DFT results

- ordered Sc2In0.5Al0.5 [P-6m2]: DFT-HSE06 D(E) averaged from about 0.2 eV below to about 0.2 eV above EF 0.991 states/eV per atom
- Ir3Si(101) slab [I4/mcm], 10.9 Å film: DFT-HSE06 D(E) averaged from about 0.2 eV below to about 0.2 eV above EF 0.439 states/eV per atom
- AgCu7 [P4/mmm]: DFT-r2SCAN D(E) averaged from about 0.2 eV below to about 0.2 eV above EF 0.277 states/eV per atom
- CoPtCuAl5(110) slab [P4mm], 10.0 Å film: DFT-PBEsol D(E) averaged from about 0.2 eV below to about 0.2 eV above EF 0.431 states/eV per atom, maximum spin magnetic moment on a single atom 0.000 μ_B, spin polarization near the Fermi level -4.28 %
- MgHfSb [P4/nmm]: DFT-r2SCAN D(E) averaged from about 0.2 eV below to about 0.2 eV above EF 0.284 states/eV per atom
- Ti2PdSi2(100) slab [P4/mbm], 12.4 Å film: optB86b-vdW D(E) averaged from about 0.2 eV below to about 0.2 eV above EF 0.749 states/eV per atom
- MgRuRhSi [F-43m], (110) surface, 10.5 Å film: BEEF-vdW D(E) averaged from about 0.2 eV below to about 0.2 eV above EF 0.480 states/eV per atom
- Ca4AuZn(110) slab [P4/mmm], 10.3 Å film: r²SCAN+D3(BJ)-ATM (remark: doubtful) D(E) averaged from about 0.2 eV below to about 0.2 eV above EF 0.912 states/eV per atom
- CrTaC2(110) slab [P4/mmm], 4.3 Å film: r²SCAN+SOC D(E) averaged from about 0.2 eV below to about 0.2 eV above EF 0.534 states/eV per atom, magnitude of the largest atomic orbital magnetic moment 0.011 μ_B
- YPd2Sn2(100) slab [P4/nmm], 8.8 Å film: SG4 D(E) averaged from about 0.2 eV below to about 0.2 eV above EF 0.567 states/eV per atom
- ordered Nb2BSn0.5Ge0.5(11-20) slab [P-6m2], 4.9 Å film: r²SCAN+SOC (remark: doubtful) D(E) averaged from about 0.2 eV below to about 0.2 eV above EF 0.519 states/eV per atom
- HfTiGe(001) slab [I4/mmm], 22.1 Å film: WC D(E) averaged from about 0.2 eV below to about 0.2 eV above EF 0.951 states/eV per atom
- SnReS4 [Pmma], 2D form, 2 layers: rev-vdW-DF2 D(E) averaged from about 0.2 eV below to about 0.2 eV above EF 0.416 states/eV per atom
- Nb2CSb(11-20) slab [R-3m], 11.4 Å film: DFT-r2SCAN D(E) averaged from about 0.2 eV below to about 0.2 eV above EF 0.642 states/eV per atom
- MoRuAl4 [Cmmm]: WC D(E) averaged from about 0.2 eV below to about 0.2 eV above EF 0.900 states/eV per atom
- PtAu3(100) slab [I4/mmm], 10.3 Å film: DFT-PBEsol (remark: doubtful) D(E) averaged from about 0.2 eV below to about 0.2 eV above EF 0.364 states/eV per atom
- RhCo, (110)-oriented film, about 9 Å thick ({100} on the underlying cubic axes): DFT-PBEsol D(E) averaged from about 0.2 eV below to about 0.2 eV above EF 1.764 states/eV per atom, spin polarization near the Fermi level -27.42 %, maximum spin magnetic moment on a single atom 1.829 μ_B
- hafnium(III) nitride (HfN) [P63/mmc], (10-10) surface, 5.4 Å film: DFT-r2SCAN (remark: doubtful: the average over energy may be far from the value at the Fermi level itself, and can even change the other way) D(E) averaged from about 0.2 eV below to about 0.2 eV above EF 0.405 states/eV per atom
- BaMnN3(100) slab [Cmcm], 6.2 Å film: DFT-HSE06 (remark: doubtful: the cells may differ in a second way, such as a distortion that only some of them made, so their differences needn't come from the stated change) D(E) averaged from about 0.2 eV below to about 0.2 eV above EF 0.098 states/eV per atom, spin polarization near the Fermi level 55.13 %, maximum spin magnetic moment on a single atom 2.125 μ_B
- Mn3Pd7(100) slab [C2/m], 20.3 Å film: DFT (LDA) (remark: not the ground state) D(E) averaged from about 0.2 eV below to about 0.2 eV above EF 0.797 states/eV per atom, spin polarization near the Fermi level 3.33 %, maximum spin magnetic moment on a single atom 4.280 μ_B
- PtAl, (110)-oriented film, about 9 Å thick, with Si for the outermost Al: optB88-vdW D(E) averaged from about 0.2 eV below to about 0.2 eV above EF 0.409 states/eV per atom
- HfTaGe(001) slab [P4/nmm], 22.2 Å film: DFT-PBEsol D(E) averaged from about 0.2 eV below to about 0.2 eV above EF 0.766 states/eV per atom
- VSn3S3Se5 [Pm], 2D form, 1 layer: r²SCAN+D3(BJ) D(E) averaged from about 0.2 eV below to about 0.2 eV above EF 0.195 states/eV per atom, spin polarization near the Fermi level 82.42 %, maximum spin magnetic moment on a single atom 1.254 μ_B
- TiTaWRu(110) slab [P4mm], 13.3 Å film: DFT-PBEsol D(E) averaged from about 0.2 eV below to about 0.2 eV above EF 0.855 states/eV per atom